| Crystal | Symmetry | Theory | Result |
|---|---|---|---|
| HfPd5Au6 | #71 | DFT (r2SCAN) | mean interband ε″ (800–2500 nm) 38 |
| Li3MnF5 | #2 | r²SCAN+U shifted to the HSE06 gap | E_onset (direct absorption, α = 1/μm) 6.33 eV; calculated absorption threshold measured from the band-gap energy 0.58 eV; E_onset (direct absorption, α = 10/μm) 9.28 eV; absorption coefficient at 589 nm from direct transitions 0.00 per μm; theoretical maximum power conversion efficiency of a 0.5 μm thick solar cell from direct absorption 0.0 % |